First-principles data

crystal & symmetry & theory & remark & magnetic moment per atom [μB/atom] \\
\hline
monoclinic hafnium copper silicide Hf$_2$CuSi$_2$ & C2/m & r2SCAN & - & 0.0 \\
monoclinic silicon dibromide dichloride (SiBr$_2$Cl$_2$) & P2$_1$/c & r²SCAN+rVV10 & - & 0.0 \\
orthorhombic lutetium indium oxide LuInO$_3$ & Ibca & r²SCAN+rVV10 & - & 0.0 \\
trigonal CsK$_2$ScV$_2$O$_8$ & P$\bar{3}$m1 & r2SCAN & - & 0.0 \\
orthorhombic intermetallic VAl & Cmmm & r2SCAN & - & 0.0 \\
NiB12S11O54 & P1 & r²SCAN+rVV10 & the magnetic order is undecided & 0.0 \\
triclinic Ga$_{24}$MoB$_7$N$_{32}$ & P1 & r2SCAN & the magnetic order is undecided & 0.0 \\
tetragonal SrSmCoO4 & I4mm, No. 107 & r²SCAN+U & 4f moments left out & 0.0 \\
hexagonal intermetallic HfNiAl & P$\bar{6}$2m & r²SCAN+rVV10 & - & 0.0 \\
monoclinic Ga$_2$Ge$_2$O$_7$ & P2$_1$/c & r²SCAN+rVV10 & - & 0.0 \\
trigonal intermetallic AgZnAl & P3m1 & r2SCAN & - & 0.0 \\
monoclinic potassium molybdate(VI) (K$_2$MoO$_4$) & C2/m & HSE06 & - & 0.0 \\
rhombohedral copper sulfide Cu$_5$S$_4$ & R3m & r²SCAN+rVV10 & - & 0.0 \\
orthorhombic Ga$_2$GeO$_5$ & Pnnm & HSE06 & - & 0.0 \\
tetragonal CaSb$_2$F$_{12}$ & P$\bar{4}$m2 & HSE06+D3 & - & 0.0 \\
tetragonal strontium niobium oxide SrNb$_4$O$_6$ & P4/mmm & r2SCAN & - & 0.0 \\
hexagonal intermetallic Sc$_5$Pb$_3$ & P6$_3$/mcm & PBEsol & - & 0.0 \\
tetragonal intermetallic CaNbPd$_6$ & P4/mmm & r2SCAN & - & 0.0 \\
orthorhombic intermetallic Sr$_3$Pt$_2$Ga & Cmcm & r2SCAN & - & 0.0 \\
Ti4TaAl3 & I4/mcm & r2SCAN & - & 0.0 \\
PbCu2HgTeSe3 & Cm & r²SCAN+rVV10 & - & 0.0 \\
tetragonal ordered Sr$_{0.75}$Ca$_{0.25}$TiO$_3$ & P4/mmm & HSE06 & - & 0.0 \\
cubic cadmium thioindate (CdIn$_2$S$_4$) & Fd$\bar{3}$m & r2SCAN & - & 0.0 \\
cubic BaSrZrNbO$_6$ & F$\bar{4}$3m & r²SCAN+rVV10 & - & 0.0 \\